Calculated properties

crystal & space group & case & method & remark & result \\
\hline
IrAl & Pm-3m & Al vacancy & r²SCAN & - & relaxation volume in a 216-site supercell -7.9 Å3; separation between the vacancy center and the closest iridium atom 2.60 Å \\
Ti2N & P42/mnm & O trapped at a vacancy of N, O next to 6 Ti & r²SCAN & rough, from a coarse k-mesh & relaxation volume -0.4 Å3 \\
zinc-blende GaAs & F-43m & C on As's site, in its lowest form at each charge & r²SCAN & - & relaxation volume in charge state -1 with the Fermi level at the valence band maximum -27.5 Å3; charge-state -1 relaxation volume, Fermi level pinned to the conduction band edge -45.2 Å3; formation energy shift per percent of tensile biaxial (001) strain, q = -1, at E$_{F}$ = E$_{V}$ 142 meV/%; slope of defect formation energy vs. tensile strain, uniaxial stress along [110], charge -1, Fermi level at the valence band edge 70 meV/% \\
B2 NiAl & Pm-3m & Co on Al's site & RPBE & not checked against measurements & relaxation volume -2.3 Å3; local magnetic moment on the solute atom 1.4 μ_B; defect-induced magnetic moment change ΔM 1.7 μ_B; rate of change of formation energy with (001) in-plane biaxial tensile strain 15 meV/%; strain derivative of the defect formation energy under uniaxial tension along [100] 5 meV/% \\
C & Fd$\bar{3}$m, #227 & Ge substituting for C at an intrinsic stacking fault (ISF) on (111), charge 0 & r²SCAN (VASP) & - & relaxation volume at a bulk-like site far from the fault plane 11.0 Å3 \\
3C-SiC & F$\bar{4}$3m, #216 & N at the C position neighboring B at the C position, in its lowest form at each charge & r²SCAN & not checked against measurements & Ω$_{rel}$ at q = 0 2.3 Å3; minimum dE_f/dε over defect orientations for biaxial tensile strain in the (001) plane, charge state 0 -48 meV/%; largest (most positive or least negative) strain derivative of the formation energy among defect orientations, (001) biaxial tension, q = 0 -38 meV/%; minimum ∂E$_{form}$/∂ε over orientations, uniaxial tension along [110] with lateral relaxation, charge state 0 -26 meV/%; dE_f/dε for uniaxial stress ∥ [110] (ε > 0 in tension, q = 0, max. over orientations) -19 meV/% \\
GaP & - & W at the Ga position, in its lowest form at each charge & r²SCAN & not checked against measurements & relaxation volume in charge state +1 with the Fermi level at the valence band maximum 4.8 Å3; charge-state +1 relaxation volume, Fermi level pinned to the conduction band edge 1.7 Å3; formation energy shift per percent of tensile biaxial (001) strain, q = +1, at E$_{F}$ = E$_{V}$ -30 meV/%; slope of defect formation energy vs. tensile strain, uniaxial stress along [110], charge +1, Fermi level at the valence band edge -15 meV/% \\
C54 TiSi2 & Fddd & vacancy of Ti & r²SCAN & not checked against measurements & relaxation volume -3.3 Å3; rate of change of formation energy with (001) in-plane biaxial tensile strain 68 meV/%; strain derivative of the defect formation energy under uniaxial tension along [100] 51 meV/% \\
α-quartz SiO2 & P3221 & S on O's site next to a vacancy of O, in the lowest form on its migration path & r²SCAN & a rival form or path lies close; not checked against measurements & Ω$_{rel}$ at q = 0 9.9 Å3 \\
InGaZnO4 & P2/m & Li on Zn's site next to interstitial F, with its cations ordered, in its lowest form at each charge & r²SCAN & the pair may not be bound; not checked against measurements & relaxation volume in charge state -2 with the Fermi level at the valence band maximum 4.2 Å3; charge-state -2 relaxation volume, Fermi level pinned to the conduction band edge -2.1 Å3; formation energy shift per percent of tensile biaxial (001) strain, q = -2, at E$_{F}$ = E$_{V}$ -250 meV/%; slope of defect formation energy vs. tensile strain, uniaxial stress along [100], charge -2, Fermi level at the valence band edge -54 meV/% \\
AlN & - & N vacancy defect neighboring Ge at the Al position, in its lowest form at each charge & HSE & not checked against measurements & Ω$_{rel}$ at q = 0 1.6 Å3; slope of the defect formation energy versus biaxial strain in the (001) plane (tensile positive) for charge state 0 184 meV/%; slope of defect formation energy vs. axial tensile strain, uniaxial stress in the [100] direction, q = 0 65 meV/% \\
MoSi2 & I4/mmm & Cl on Si's site & r²SCAN & - & relaxation volume in a 225-site supercell 5.2 Å3; separation between the defect atom and its nearest Mo neighbour 2.46 Å; Δr(Cl), displacement of the defect atom from the site centre 0.15 Å; Q$_{Bader}$(Cl), defect atom -0.68 e \\
B2 RuAl & Pm-3m & W on Ru's site & GGA-PBEsol & not checked against measurements & relaxation volume 4.2 Å3; rate of change of formation energy with (001) in-plane biaxial tensile strain -61 meV/%; strain derivative of the defect formation energy under uniaxial tension along [100] -21 meV/% \\
AlNb$_{3}$ & Pm$\bar{3}$n, #223 & off-center O on the Nb site & r²SCAN & the lattice has imaginary phonons in one or more functionals; may depend on the cell's size & relaxation volume in a 216-site supercell -1.4 Å3; separation between the defect atom and its nearest Al neighbour 2.07 Å; Δr(O), displacement of the defect atom from the site centre 1.46 Å; Q$_{Bader}$(O), defect atom -1.41 e \\
Au & - & single vacancy neighboring W at a substitutional site, in the lowest form on its migration path & GGA-PBEsol & this method missed its lab check & relaxation volume -8.3 Å3 \\
NiSi & Pnma, #62 & P interstitial, most stable site, P takes a site of Ni and pushes that atom out, P next to 3 Ni and 4 Si, host Ni displaced off the lattice sites & r²SCAN & rough, from a coarse k-mesh & relaxation volume 17.8 Å3 \\